Computed values

Formula	Case	Theory	Remark	¹⁷O quadrupolar coupling constant C_Q [MHz]
amorphous InGaZnO4 with a low mass density of 4.75 g cm⁻³	O atom (bonded to 2 In and 1 Ga; 2.79 Å from the defect) at an O vacancy holding two H (charge 0; as two H on metals; the missing O was bonded to 2 In and 1 Zn; nearest metals In at 2.1 Å, In at 2.5 Å, Zn at 2.5 Å, Zn at 2.6 Å and Zn at 3.7 Å)	LAK on r2SCAN geometries	such values missed their lab check; a learned potential made the glass	5.37